DFT results

Q: What does DD-PBE0 on HSE06 geometries give for Sc on Al's site next to Y on Al's site in wurtzite AlN (P63mc) (charge -1, spin 1/2, about C1 symmetry, nucleus: N with 4 Al at 1.87 to 1.93 Å, 3.62 Å from the atom with the most spin) (remark: the sign means little, as η is near 1)?
A: The quadrupole coupling eQVzz/h of ¹⁴N is 0.13 MHz.